When the reaction OH* + imidazole → N2C3H3* + H2O on amorphous SiO2 with a methylated surface, used as a model of SiOCH, having 2.8 Si-CH3 and 1.4 OH per square nanometer (1.45 nm² periodic slab, gas held at 10 Pa) is calculated with transition-state theory on r²SCAN+rVV10 (remark: this method missed its lab check on sticking probabilities; one patch of a glass that a learned potential made; the slab may have a lower form), the activation energy for reaction out of the adsorbed state from the Arrhenius equation at 250 °C is 2.30 eV, the log10 of the prefactor of the reaction from the adsorbed state in s⁻¹ at 250 °C is 12.9, the log10 k_fwd (k_fwd in s⁻¹, adsorbed reactant) at 250 °C is -9.3, the log10(k_rev/s⁻¹) at 250 °C is -1.2 and the log10 of the reactive uptake coefficient at 250 °C is -17.3.